| crystal | space group | functional | absorption of a small sphere in water (400 to 700 nm) [μm²/μm³] | absorption of a small sphere in water (700 to 1350 nm) [μm²/μm³] |
|---|---|---|---|---|
| CaPdIn | P$\bar{6}$2m | r2SCAN | 28 | 4.9 |